[HSE06] near-interfacial V_In in an amorphous HfO2/In3GaZn2O8 bilayer, both layers amorphous, 3.2 Å deep in a-In3GaZn2O8, measured from interface 1 (remark: one site in one model; a metastable level; the glass itself may hold the carrier; this method missed its lab check): defect level (-1/-2) above E_V of a-In3GaZn2O8 = 2.11 eV, defect level (-2/-3) above E_V of a-In3GaZn2O8 = 1.37 eV
[r2SCAN] O vacancy with added N near the amorphous Al2O3/amorphous In3GaZn2O8 interface, 6.7 Å deep in a-In3GaZn2O8, measured from interface 2 (remark: one site in one model; a metastable level in HSE06; the glass itself may hold the carrier; the same calculation in HSE06 missed its lab check): defect level (0/-1) above E_V of a-In3GaZn2O8 = 0.69 eV